Relaxed structures from a DFT study of an O vacancy near the interface of orthorhombic Hf0.5Zr0.5O2(100) on amorphous Al2O3

They can include metastable forms and reference structures, such as a clean host or a free molecule. Learned potentials proposed many of the starting structures, and made any amorphous part.

A reaction's end (Al54HHf25O180Zr25, charge +1), relaxed in r2SCAN:
285
Lattice="11.3069 0 0 0.0483 11.343 0 0 0 24.4208" pbc="T T T"
O 6.183 1.597 0.079
O 7.112 3.964 0.056
O 3.612 8.176 0.109
O 7.533 8.678 0.101
O 4.48 10.757 0.078
O 1.399 3.398 0.167
O 4.691 4.48 0.212
O 8.641 6.099 0.168
O 10.077 10.057 0.366
O 8.941 2.145 0.468
O 11.134 6.452 0.5
O 1.811 10.97 0.512
Zr 6.406 11.113 0.956
Zr 1.91 1.638 1.144
Zr 4.139 6.382 1.059
Zr 8.859 4.229 1.175
Zr 11.102 8.314 1.253
Hf 1.078 5.057 1.422
Hf 5.534 3.043 1.456
Hf 7.551 7.201 1.504
Hf 3.256 9.727 1.466
Hf 9.864 0.605 1.55
O 3.788 1.811 1.793
O 8.163 10.931 1.95
O 10.656 4.029 2.072
O 1.555 8.594 2.063
O 5.932 6.146 2.222
O 9.44 7.909 2.416
O 0.411 1.125 2.496
O 2.795 5.631 2.527
O 5.09 10.211 2.464
O 7.306 3.4 2.564
O 6.066 1.209 2.694
O 3.871 7.992 2.728
O 1.633 3.386 2.781
O 8.369 5.66 2.797
O 10.572 10.259 2.847
O 0.372 6.41 3.082
O 7.093 8.527 3.098
O 2.643 10.939 3.114
O 9.387 1.759 3.202
O 4.872 3.926 3.217
Zr 4.351 0.638 3.728
Zr 8.8 9.649 3.712
Zr 11.151 2.883 3.789
Zr 2.119 7.424 3.794
Zr 6.587 5.123 3.874
Hf 7.556 1.839 4.08
Hf 3.071 4.079 4.119
Hf 9.883 6.362 4.078
Hf 5.33 8.649 4.091
Hf 0.803 10.891 4.098
O 3.17 2.014 4.622
O 0.942 8.854 4.638
O 7.713 11.111 4.614
O 10.002 4.331 4.658
O 5.439 6.611 4.694
O 0.145 1.27 5.133
O 2.41 5.819 5.132
O 9.215 8.089 5.089
O 4.687 10.386 5.121
O 6.938 3.526 5.195
O 5.801 1.3 5.366
O 1.309 3.545 5.407
O 8.095 5.827 5.383
O 3.555 8.123 5.38
O 10.362 10.365 5.425
O 8.842 2.014 5.825
O 4.347 4.285 5.84
O 11.13 6.558 5.808
O 6.627 8.846 5.801
O 2.086 11.073 5.832
Zr 1.953 1.781 6.413
Zr 8.75 4.081 6.421
Zr 4.228 6.361 6.415
Zr 11.01 8.627 6.404
Zr 6.509 10.9 6.392
Hf 9.982 0.609 6.726
Hf 0.967 5.139 6.729
Hf 7.767 7.417 6.716
Hf 3.261 9.693 6.744
Hf 5.5 2.872 6.751
O 3.793 1.704 7.291
O 10.587 3.976 7.3
O 6.084 6.25 7.252
O 1.543 8.571 7.288
O 8.321 10.809 7.302
O 0.459 1.102 7.745
O 2.738 5.65 7.722
O 7.269 3.404 7.781
O 9.528 7.945 7.765
O 5.055 10.194 7.803
O 6.156 1.147 8.032
O 8.455 5.668 7.994
O 3.906 7.95 8.006
O 10.656 10.196 8.03
O 1.616 3.382 8.054
O 9.404 1.757 8.486
O 4.901 3.973 8.491
O 0.38 6.285 8.453
O 7.167 8.504 8.457
O 2.69 10.801 8.5
Zr 4.396 0.579 9.048
Zr 6.625 5.16 9.024
Zr 2.126 7.383 9.017
Zr 11.112 2.86 9.06
Zr 8.849 9.712 9.082
Hf 0.828 10.822 9.299
Hf 7.608 1.859 9.421
Hf 3.099 4.011 9.366
Hf 9.889 6.393 9.354
Hf 5.388 8.581 9.408
O 5.372 6.539 9.833
O 3.195 1.967 9.929
O 0.936 8.811 9.912
O 10.063 4.366 9.991
O 7.716 11.177 9.966
O 0.191 1.188 10.324
O 2.437 5.73 10.256
O 6.995 3.584 10.384
O 9.306 8.115 10.421
O 4.744 10.333 10.521
O 8.062 5.891 10.554
O 10.308 10.438 10.632
O 5.741 1.35 10.708
O 1.31 3.477 10.725
O 3.527 8.066 10.677
O 6.788 8.899 11.012
O 8.89 2.027 11.169
O 4.358 4.24 11.218
O 11.125 6.611 11.187
O 2.112 10.913 11.195
Zr 1.896 1.556 11.539
Zr 11.071 8.762 11.648
Zr 8.638 4.173 11.661
Zr 4.111 6.278 11.65
Zr 6.527 10.875 11.702
Hf 0.818 5.061 11.89
Hf 7.889 7.43 11.963
Hf 3.402 9.552 12.117
Hf 10.025 0.625 12.165
Hf 5.364 2.759 12.195
O 5.917 6.843 12.356
O 10.466 4.123 12.655
O 2.357 5.95 12.744
O 8.45 10.699 12.7
O 3.449 1.99 12.754
O 1.518 8.553 12.794
O 0.405 1.637 12.946
O 7.108 3.425 12.991
O 8.351 5.733 13.113
O 9.685 8.106 13.136
O 11.114 10.367 13.124
O 6.125 0.945 13.207
O 5.214 9.812 13.208
O 3.826 7.726 13.464
O 7.397 8.279 13.832
O 9.437 1.984 13.916
Al 10.986 2.982 13.941
O 1.381 3.89 13.898
Al 5.641 7.823 13.9
O 2.876 10.472 13.9
O 4.422 3.846 14.115
Al 2.109 7.186 14.051
Al 8.685 9.53 14.066
Al 2.913 2.929 14.169
Al 1.208 9.942 14.187
Al 7.934 2.748 14.371
O 0.306 6.385 14.476
Al 7.683 5.749 14.738
Al 10.183 7.378 14.738
Al 6.403 0.358 14.834
O 5.942 6.107 14.819
Al 4.229 9.969 14.996
Al 4.474 5.203 15.197
O 1.572 8.449 15.29
O 7.781 10.569 15.257
O 8.118 4.165 15.436
Al 0.978 4.977 15.402
O 2.75 5.838 15.368
O 10.022 9.074 15.418
O 7.007 1.834 15.502
O 2.372 2.133 15.543
O 5.298 8.549 15.507
O 10.832 3.867 15.582
O 0.781 10.999 15.639
O 8.899 6.648 15.742
O 5.026 0.001 15.807
Al 1.674 0.931 16.487
O 3.25 9.944 16.522
Al 9.417 4.005 16.648
Al 11.027 9.979 16.581
O 4.438 4.908 16.949
Al 2.228 8.641 16.937
Al 8.222 10.342 16.939
Al 6.107 8.171 17.023
Al 7.335 2.019 17.193
O 1.144 5.245 17.237
O 9.088 2.364 17.288
O 7.875 8.669 17.414
Al 2.902 5.668 17.476
O 6.662 6.476 17.459
O 9.828 10.918 17.458
Al 4.346 11.021 17.483
Al 8.514 6.873 17.61
O 0.49 1.424 17.734
O 7.312 0.322 17.755
O 2.802 0.656 17.837
O 3.111 7.39 17.767
O 0.714 9.155 17.808
O 6.461 3.257 17.909
Al 5.904 4.874 17.925
O 5.341 9.442 17.941
O 9.149 5.171 17.975
Al 10.137 1.236 18.178
Al 0.136 5.879 18.595
O 5.054 0.308 19.01
Al 1.669 1.116 19.152
O 3.151 5.35 19.295
Al 0.101 8.282 19.28
H 9.003 9.033 19.377
Al 6.874 0.126 19.462
O 1.256 6.964 19.494
Al 4.981 9.253 19.626
O 1.68 2.855 19.741
O 5.862 4.965 19.689
O 10.199 2.085 19.777
O 10.862 4.727 19.822
O 8.02 6.817 19.772
Al 3.091 7.229 19.753
O 3.193 9.198 19.843
O 5.002 7.506 19.869
O 8.748 0.162 20.045
Al 9.074 5.133 20.005
O 9.715 8.978 20.041
O 0.543 11.216 19.959
Al 3.053 3.894 20.244
O 4.45 2.848 20.327
O 8.124 3.7 20.262
O 6.796 1.642 20.363
Al 0.088 3.183 20.423
Al 6.308 6.481 20.357
O 6.424 10.025 20.353
O 2.76 0.549 20.496
Al 4.435 1.095 20.451
Al 6.271 3.392 20.471
Al 8.585 1.98 20.628
Al 2.031 10.252 20.729
Al 10.282 10.716 20.681
O 0.685 8.961 20.922
Al 8.867 7.585 21.293
O 9.291 5.899 21.653
O 3.011 7.188 21.804
O 2.516 4.292 21.937
O 4.982 0.295 21.961
O 7.724 8.706 22.039
O 0.217 2.732 22.126
O 6.425 6.278 22.089
Al 6.309 10.316 22.108
O 6.254 3.533 22.279
O 8.741 2.073 22.389
O 0.464 6.325 22.435
Al 0.291 8.079 22.406
O 2.739 10.094 22.4
O 10.299 10.596 22.409
O 5.275 8.909 22.544
Al 2.133 5.892 22.649
O 9.87 8 22.818
Al 3.574 8.561 22.81
Al 1.793 2.976 22.92
Al 3.622 0.13 23.107
Al 6.56 7.803 23.132
Al 10.089 5.938 23.345
O 2.724 1.592 23.384
Al 10.183 2.442 23.426
Al 7.305 2.49 23.409
Al 6.057 4.982 23.411
Al 8.832 9.603 23.413
O 7.432 10.88 23.376
O 10.063 4.184 23.813
O 0.808 8.918 23.817
Al 0.259 10.668 23.831
O 11.139 1.085 24.247
O 5.916 6.688 24.341
O 2.414 5.832 24.376

A reaction's end (Al54HHf25O180Zr25, charge +1), relaxed in r2SCAN:
285
Lattice="11.3069 0 0 0.0483 11.343 0 0 0 24.4208" pbc="T T T"
O 7.107 3.945 0.009
O 6.172 1.589 0.06
O 8.614 6.101 0.139
O 3.607 8.161 0.107
O 7.518 8.674 0.105
O 4.49 10.746 0.09
O 1.377 3.383 0.175
O 4.688 4.468 0.204
O 10.076 10.049 0.381
O 8.987 2.159 0.509
O 11.124 6.432 0.491
O 1.815 10.966 0.516
Zr 6.417 11.101 0.942
Zr 8.855 4.234 1.14
Zr 4.138 6.37 1.054
Zr 1.907 1.622 1.153
Zr 11.1 8.292 1.24
Hf 5.533 3.034 1.448
Hf 1.066 5.052 1.419
Hf 7.549 7.2 1.501
Hf 3.254 9.717 1.466
Hf 9.87 0.594 1.556
O 3.787 1.807 1.795
O 8.162 10.926 1.957
O 10.643 4.032 2.065
O 1.551 8.587 2.062
O 5.928 6.148 2.211
O 9.434 7.905 2.41
O 0.41 1.119 2.503
O 7.303 3.401 2.544
O 2.787 5.626 2.521
O 5.09 10.204 2.47
O 6.066 1.208 2.685
O 3.867 7.985 2.726
O 1.623 3.383 2.782
O 8.366 5.656 2.785
O 10.569 10.254 2.86
O 0.364 6.41 3.076
O 7.09 8.521 3.1
O 2.641 10.936 3.112
O 9.388 1.747 3.217
O 4.869 3.926 3.207
Zr 4.351 0.634 3.721
Zr 8.794 9.646 3.709
Zr 11.139 2.881 3.784
Zr 2.113 7.421 3.788
Zr 6.585 5.12 3.862
Hf 7.553 1.836 4.071
Hf 3.067 4.075 4.112
Hf 9.875 6.36 4.07
Hf 5.325 8.649 4.087
Hf 0.8 10.888 4.1
O 3.166 2.011 4.619
O 0.941 8.852 4.641
O 7.708 11.11 4.616
O 9.997 4.33 4.656
O 5.436 6.606 4.688
O 0.14 1.27 5.136
O 2.406 5.815 5.127
O 9.211 8.086 5.087
O 4.682 10.386 5.122
O 6.934 3.525 5.185
O 5.796 1.3 5.362
O 1.304 3.543 5.406
O 8.089 5.826 5.377
O 3.552 8.121 5.376
O 10.359 10.363 5.431
O 8.833 2.014 5.83
O 4.342 4.282 5.837
O 11.126 6.556 5.803
O 6.622 8.845 5.8
O 2.081 11.073 5.834
Zr 1.948 1.78 6.407
Zr 8.744 4.079 6.415
Zr 4.224 6.359 6.407
Zr 11.005 8.624 6.4
Zr 6.504 10.901 6.387
Hf 9.977 0.609 6.723
Hf 5.495 2.87 6.745
Hf 0.962 5.138 6.723
Hf 7.762 7.415 6.71
Hf 3.259 9.692 6.739
O 6.08 6.247 7.248
O 3.788 1.705 7.29
O 10.58 3.977 7.3
O 1.538 8.572 7.287
O 8.315 10.81 7.303
O 0.453 1.103 7.745
O 2.732 5.651 7.718
O 7.261 3.406 7.779
O 9.521 7.944 7.762
O 5.051 10.194 7.803
O 6.15 1.148 8.031
O 8.449 5.667 7.993
O 3.903 7.95 8
O 10.649 10.196 8.031
O 1.611 3.382 8.053
O 0.373 6.286 8.45
O 9.398 1.759 8.488
O 4.895 3.972 8.49
O 7.162 8.502 8.455
O 2.685 10.8 8.498
Zr 4.388 0.581 9.043
Zr 6.619 5.16 9.021
Zr 2.119 7.386 9.007
Zr 11.105 2.861 9.056
Zr 8.84 9.714 9.078
Hf 9.882 6.394 9.347
Hf 0.821 10.825 9.294
Hf 7.6 1.861 9.419
Hf 3.093 4.011 9.362
Hf 5.383 8.583 9.4
O 5.362 6.54 9.826
O 3.187 1.967 9.929
O 0.928 8.814 9.91
O 10.062 4.369 9.998
O 7.712 11.181 9.967
O 0.182 1.19 10.323
O 2.429 5.731 10.253
O 6.988 3.586 10.388
O 9.301 8.116 10.418
O 4.739 10.333 10.518
O 8.057 5.892 10.556
O 10.299 10.443 10.631
O 5.736 1.349 10.708
O 1.305 3.477 10.722
O 3.516 8.069 10.663
O 6.789 8.904 11.008
O 8.884 2.033 11.173
O 4.353 4.243 11.219
O 11.122 6.616 11.181
O 2.101 10.915 11.191
Zr 1.885 1.558 11.537
Zr 4.103 6.283 11.636
Zr 11.06 8.768 11.642
Zr 8.631 4.174 11.667
Zr 6.523 10.876 11.702
Hf 0.809 5.066 11.875
Hf 7.887 7.433 11.959
Hf 3.393 9.554 12.1
Hf 10.015 0.627 12.16
Hf 5.364 2.76 12.189
O 5.914 6.851 12.34
O 3.441 1.99 12.746
O 10.469 4.134 12.662
O 8.446 10.7 12.698
O 2.349 5.929 12.751
O 1.504 8.55 12.79
O 0.39 1.647 12.948
O 7.101 3.428 12.998
O 8.352 5.737 13.116
O 9.681 8.106 13.136
O 11.111 10.373 13.119
O 6.116 0.945 13.214
O 5.204 9.806 13.194
O 3.814 7.722 13.422
O 7.391 8.287 13.837
O 9.416 2.001 13.929
Al 10.963 2.985 13.949
O 1.38 3.874 13.944
Al 5.627 7.847 13.868
O 2.863 10.472 13.889
Al 2.107 7.195 14.029
O 4.428 3.824 14.114
Al 8.676 9.54 14.073
Al 2.915 2.906 14.176
Al 1.197 9.94 14.184
Al 7.919 2.775 14.397
O 0.317 6.392 14.491
Al 7.697 5.784 14.747
Al 10.18 7.382 14.74
Al 6.399 0.381 14.846
O 5.954 6.125 14.793
Al 4.21 9.98 14.988
Al 4.526 5.191 15.159
O 1.58 8.443 15.285
O 7.787 10.606 15.255
Al 0.94 4.961 15.391
O 2.807 5.872 15.363
O 10.02 9.081 15.408
O 6.973 1.867 15.526
O 2.418 2.087 15.55
O 8.078 4.194 15.465
O 5.242 8.541 15.478
O 10.79 3.895 15.589
O 0.774 10.99 15.641
O 8.924 6.641 15.757
O 5.07 11.335 15.811
Al 1.685 0.906 16.491
O 3.225 9.953 16.516
Al 10.999 9.989 16.58
Al 9.389 4.088 16.679
O 4.475 4.908 16.933
Al 2.196 8.659 16.939
Al 8.203 10.353 16.949
Al 6.093 8.182 16.972
Al 7.33 2.038 17.216
O 1.226 5.176 17.198
O 9.079 2.414 17.281
Al 2.951 5.722 17.267
O 7.81 8.686 17.311
O 6.632 6.494 17.43
O 9.813 10.95 17.441
Al 4.339 11.005 17.486
O 0.493 1.424 17.726
Al 8.482 6.954 17.676
O 7.314 0.341 17.773
O 3.05 7.384 17.803
O 0.675 9.137 17.797
O 2.792 0.631 17.858
Al 5.941 4.893 17.912
O 5.303 9.417 17.918
O 6.462 3.26 17.983
O 9.076 5.211 18.024
Al 10.131 1.264 18.126
H 10.112 7.466 18.162
Al 0.933 5.397 18.931
O 5.052 0.271 19.012
Al 1.642 1.06 19.159
O 2.788 5.242 19.264
Al 11.338 8.371 19.32
Al 6.89 0.093 19.483
O 1.128 7.022 19.476
Al 4.974 9.246 19.606
O 5.761 4.986 19.672
O 7.959 6.854 19.704
O 10.144 2.037 19.757
O 1.631 2.809 19.756
O 10.939 4.645 19.814
Al 3.017 7.35 19.783
O 3.183 9.235 19.819
Al 9.099 5.135 19.927
O 4.931 7.49 19.859
O 0.514 11.175 19.968
O 8.684 0.121 20.13
O 9.823 8.893 20.127
O 6.77 1.644 20.345
O 4.439 2.818 20.283
O 8.13 3.708 20.266
Al 3.029 3.802 20.28
Al 6.284 6.495 20.336
O 6.399 9.991 20.349
Al 6.265 3.4 20.4
O 2.752 0.554 20.514
Al 4.446 1.065 20.45
Al 0.034 3.068 20.466
Al 8.549 1.95 20.642
Al 10.211 10.603 20.67
Al 2.031 10.262 20.77
O 0.829 8.93 20.97
Al 8.89 7.697 21.151
O 9.347 5.988 21.516
O 3.013 7.17 21.776
O 2.489 4.269 21.939
O 5.007 0.284 21.964
O 7.734 8.724 22.04
O 6.434 6.271 22.062
Al 6.336 10.276 22.105
O 0.198 2.672 22.154
O 6.196 3.543 22.226
O 8.702 2.069 22.404
O 0.466 6.338 22.417
Al 0.262 8.1 22.409
O 2.782 10.094 22.416
O 10.308 10.554 22.416
O 5.286 8.881 22.545
Al 2.12 5.89 22.651
Al 3.584 8.547 22.81
Al 1.774 2.952 22.942
O 9.853 7.969 22.876
Al 3.651 0.13 23.118
Al 6.585 7.78 23.119
Al 7.219 2.496 23.337
Al 10.056 5.978 23.286
O 2.74 1.589 23.389
Al 6.043 4.984 23.388
Al 8.843 9.578 23.42
O 7.434 10.869 23.39
Al 10.15 2.433 23.452
O 10.031 4.202 23.754
O 0.815 8.912 23.829
Al 0.252 10.656 23.834
O 11.135 1.068 24.25
O 5.904 6.67 24.317
O 2.412 5.817 24.368

A reaction's end (Al54HHf25O180Zr25, charge +1), relaxed in r2SCAN:
285
Lattice="11.3069 0 0 0.0483 11.343 0 0 0 24.4208" pbc="T T T"
O 6.188 1.594 0.089
O 7.127 3.971 0.054
O 3.631 8.175 0.109
O 7.55 8.679 0.117
O 4.505 10.758 0.092
O 1.41 3.399 0.185
O 4.7 4.479 0.227
O 8.667 6.102 0.228
O 10.095 10.092 0.369
O 8.941 2.146 0.476
O 11.166 6.474 0.539
O 1.828 10.985 0.527
Zr 6.426 11.108 0.965
Zr 4.155 6.387 1.068
Zr 1.92 1.641 1.163
Zr 8.864 4.229 1.197
Zr 11.112 8.359 1.248
Hf 1.095 5.06 1.439
Hf 5.539 3.041 1.468
Hf 7.56 7.208 1.526
Hf 3.266 9.727 1.467
Hf 9.88 0.612 1.559
O 3.801 1.811 1.805
O 8.182 10.929 1.963
O 10.666 4.034 2.084
O 1.565 8.593 2.07
O 5.938 6.152 2.235
O 9.46 7.911 2.426
O 0.421 1.127 2.513
O 2.814 5.63 2.537
O 5.101 10.208 2.472
O 7.31 3.401 2.57
O 6.079 1.205 2.697
O 3.879 7.992 2.727
O 1.645 3.386 2.789
O 8.371 5.661 2.819
O 10.594 10.252 2.84
O 0.394 6.383 3.116
O 7.106 8.533 3.114
O 2.655 10.937 3.119
O 9.395 1.765 3.208
O 4.881 3.922 3.226
Zr 4.36 0.639 3.729
Zr 8.818 9.652 3.717
Zr 11.159 2.888 3.797
Zr 2.125 7.423 3.798
Zr 6.591 5.125 3.885
Hf 7.563 1.838 4.084
Hf 3.08 4.08 4.126
Hf 9.894 6.362 4.082
Hf 5.336 8.652 4.093
Hf 0.815 10.893 4.101
O 3.174 2.013 4.625
O 0.945 8.853 4.64
O 7.718 11.111 4.617
O 10.005 4.33 4.665
O 5.441 6.613 4.699
O 0.148 1.271 5.139
O 2.418 5.82 5.141
O 9.219 8.088 5.094
O 4.69 10.387 5.124
O 6.942 3.525 5.2
O 5.804 1.301 5.364
O 1.314 3.546 5.408
O 8.096 5.827 5.388
O 3.558 8.125 5.377
O 10.361 10.366 5.413
O 8.844 2.013 5.827
O 4.353 4.285 5.844
O 11.13 6.558 5.817
O 6.626 8.846 5.804
O 2.087 11.072 5.833
Zr 1.957 1.782 6.412
Zr 8.753 4.082 6.422
Zr 4.228 6.364 6.416
Zr 11.012 8.628 6.4
Zr 6.511 10.9 6.389
Hf 9.987 0.609 6.72
Hf 0.97 5.139 6.73
Hf 7.769 7.418 6.713
Hf 3.264 9.692 6.741
Hf 5.504 2.87 6.751
O 3.797 1.701 7.287
O 10.593 3.972 7.296
O 6.085 6.249 7.251
O 1.545 8.569 7.285
O 8.325 10.807 7.294
O 0.462 1.101 7.743
O 2.742 5.646 7.728
O 7.272 3.402 7.785
O 9.529 7.946 7.762
O 5.056 10.191 7.801
O 6.159 1.143 8.024
O 1.621 3.378 8.048
O 8.457 5.667 7.984
O 3.904 7.949 7.999
O 10.661 10.195 8.015
O 9.406 1.75 8.48
O 4.902 3.967 8.491
O 0.382 6.283 8.451
O 7.166 8.501 8.455
O 2.691 10.8 8.494
Zr 4.398 0.576 9.04
Zr 6.622 5.163 9.017
Zr 2.124 7.385 9.011
Zr 11.114 2.857 9.053
Zr 8.849 9.715 9.067
Hf 9.886 6.398 9.342
Hf 0.828 10.825 9.289
Hf 7.609 1.857 9.414
Hf 3.098 4.013 9.359
Hf 5.383 8.583 9.4
O 5.361 6.538 9.828
O 3.201 1.968 9.921
O 0.933 8.812 9.903
O 10.057 4.367 9.973
O 7.709 11.172 9.956
O 0.194 1.187 10.316
O 2.425 5.729 10.255
O 6.979 3.582 10.382
O 9.296 8.119 10.408
O 8.055 5.895 10.528
O 4.734 10.336 10.514
O 10.305 10.438 10.609
O 5.744 1.346 10.696
O 1.31 3.471 10.708
O 3.517 8.07 10.669
O 6.764 8.897 11.004
O 8.886 2.03 11.149
O 4.343 4.244 11.222
O 11.117 6.612 11.175
O 2.106 10.915 11.186
Zr 1.907 1.558 11.528
Zr 8.639 4.177 11.636
Zr 4.1 6.284 11.645
Zr 11.063 8.763 11.631
Zr 6.52 10.873 11.696
Hf 0.827 5.064 11.867
Hf 7.877 7.438 11.941
Hf 10.02 0.615 12.139
Hf 3.388 9.555 12.112
Hf 5.375 2.761 12.163
O 5.907 6.83 12.354
O 10.474 4.116 12.624
O 3.472 1.982 12.741
O 2.347 5.962 12.74
O 8.445 10.697 12.671
O 1.494 8.549 12.8
O 0.411 1.609 12.925
O 7.103 3.437 12.975
O 8.337 5.731 13.067
O 9.662 8.108 13.098
O 11.102 10.366 13.103
O 6.136 0.959 13.197
O 5.188 9.837 13.2
O 3.812 7.737 13.44
O 1.417 3.87 13.84
O 7.365 8.313 13.792
O 9.433 1.971 13.878
Al 11 2.955 13.882
Al 5.623 7.822 13.882
O 2.847 10.467 13.901
Al 2.097 7.192 14.05
Al 8.666 9.543 14.053
Al 2.933 2.905 14.162
O 4.418 3.846 14.168
Al 1.179 9.937 14.189
Al 7.927 2.727 14.334
O 0.293 6.362 14.477
Al 7.654 5.73 14.68
Al 10.175 7.382 14.679
Al 6.38 0.374 14.827
O 5.922 6.103 14.826
Al 4.201 9.964 14.99
Al 4.444 5.215 15.236
O 7.781 10.616 15.229
O 1.548 8.439 15.301
O 8.146 4.164 15.381
Al 1.014 4.935 15.351
O 2.73 5.866 15.37
O 10.025 9.081 15.367
O 6.992 1.852 15.493
O 2.366 2.112 15.529
O 10.886 3.798 15.499
O 5.245 8.528 15.485
O 8.837 6.695 15.613
O 0.757 10.993 15.642
O 5.057 11.334 15.804
Al 1.665 0.918 16.483
Al 9.482 3.993 16.523
O 3.23 9.922 16.524
Al 10.987 9.971 16.577
Al 8.184 10.377 16.924
O 4.399 5.002 17.02
Al 6.1 8.169 16.976
Al 2.176 8.65 16.959
Al 7.342 2.06 17.175
O 1.162 5.073 17.209
O 9.101 2.409 17.261
O 7.788 8.71 17.254
Al 8.579 7.001 17.444
O 9.799 10.946 17.431
O 6.734 6.475 17.456
Al 4.33 10.997 17.481
Al 2.827 5.681 17.562
O 0.489 1.422 17.739
O 9.597 5.317 17.695
O 7.308 0.371 17.761
O 2.789 0.636 17.84
O 0.687 9.191 17.817
O 6.5 3.333 17.856
Al 5.91 4.925 17.934
O 2.966 7.404 17.905
H 9.989 7.713 17.905
O 5.321 9.422 17.913
Al 10.129 1.249 18.13
Al 11.245 5.507 18.453
O 5.044 0.261 19.018
Al 1.647 1.071 19.161
O 0.643 6.829 19.25
Al 0.068 8.415 19.339
O 3.032 5.422 19.406
Al 6.885 0.117 19.469
Al 5.045 9.274 19.609
O 5.828 4.97 19.701
O 10.158 2.003 19.77
O 1.635 2.841 19.75
O 8.12 6.686 19.819
Al 3.248 7.261 19.833
O 5.102 7.511 19.841
O 10.709 4.608 19.905
O 3.285 9.189 19.888
O 0.538 11.122 19.966
O 8.674 0.127 20.123
O 9.861 8.893 20.172
O 6.754 1.658 20.333
O 4.409 2.85 20.312
O 8.087 3.691 20.302
Al 3 3.893 20.278
Al 4.438 1.087 20.449
Al 9.038 5.118 20.351
Al 6.386 6.463 20.364
O 6.448 10.02 20.363
O 2.756 0.543 20.5
Al 0.039 3.088 20.457
Al 6.224 3.397 20.497
Al 8.547 1.939 20.645
Al 10.211 10.633 20.663
Al 2.08 10.23 20.756
O 0.949 8.816 20.926
Al 8.967 7.703 21.249
O 9.28 5.991 21.827
O 3.085 7.152 21.789
O 5.008 0.297 21.961
O 2.496 4.28 21.966
O 6.424 6.255 22.096
O 7.752 8.706 22.05
Al 6.345 10.304 22.114
O 0.21 2.691 22.153
O 6.223 3.519 22.297
O 8.735 2.091 22.398
Al 0.311 8.117 22.415
O 2.793 10.1 22.423
O 10.37 10.598 22.398
O 0.487 6.359 22.462
O 5.313 8.897 22.555
Al 2.144 5.895 22.662
Al 3.612 8.56 22.812
Al 1.786 2.962 22.945
O 9.908 8.05 22.911
Al 3.66 0.14 23.122
Al 6.602 7.785 23.133
O 2.741 1.592 23.394
Al 7.302 2.491 23.427
Al 6.053 4.98 23.425
Al 10.124 5.99 23.44
Al 8.858 9.596 23.436
O 7.458 10.882 23.388
Al 10.179 2.449 23.453
O 10.085 4.198 23.837
O 0.851 8.947 23.832
Al 0.281 10.693 23.825
O 11.153 1.103 24.272
O 5.939 6.684 24.35
O 2.432 5.835 24.386
